First-principles data

According to DFT (LDA), NiGe (P6/mmm, #191) has a DOS within ~0.2 eV of E$_F$ of 0.635 states/eV per atom.